formula & space group & method & remark & net moment of a free layer [μB per nm²] \\
\hline
rhombohedral TbOCl (terbium oxychloride) & R$\bar{3}$m & r²SCAN+rVV10 & 4f moments left out & 0 \\